First-principles data

When La2Co8AlGa (space group Immm) is calculated with PBEsol, the excess enthalpy over a mechanical mixture of Cmmm LaCo4Al and Cmmm LaCo4Ga is -0.177 meV/atom, the Poisson's ratio (Hill) is 0.319, the isotropic aggregate V_P is 5.057 km s⁻¹, the polycrystalline transverse sound velocity is 2.610 km s⁻¹ and the elastic-constant Debye temperature T_D is 357.8 K. We ran r²SCAN+D3(BJ) on monoclinic HfTiSe4 (space group P2/m) (at 4 GPa) and found that its mean density of states in a window of roughly ±0.2 eV centred on E_F is 0.157 states/eV per atom.